{"formula": "monoclinic RbTlCuAuI4", "sg": "C2", "case": "ε_[100] = -0.5%, uniaxial", "xc": "HSE12s", "remark": "without LO-TO splitting", "highest-frequency Γ mode without LO–TO splitting [cm-1]": 237}
{"formula": "Na2PbOTe", "sg": "P4/mmm", "xc": "evGW0@r2SCAN", "calculated band gap [eV]": 0.27}